DFT results

With r²SCAN+U, we obtain for MnCoP4O12 (C2/c) a V/N of 12.2 Å³ per atom.
Calculations on B-type Sc2O3 (C2/m) with r²SCAN yield an electron effective mass at 11° from the a axis of 1.9 m0, an electron effective mass along b of 4.2 m0 and an effective mass of electrons at an angle of 11° to the normal of the ab plane of 5.1 m0.
With r²SCAN+rVV10, we obtain for BaBi2O4 (R-3m) a closest Bi–O contact distance of 2.01 Å and a closest Ba–O contact distance of 2.66 Å.
With r²SCAN, we obtain for Mo6CaSe4S4 (P1) a DOS at E_F of 0.28 per eV per atom.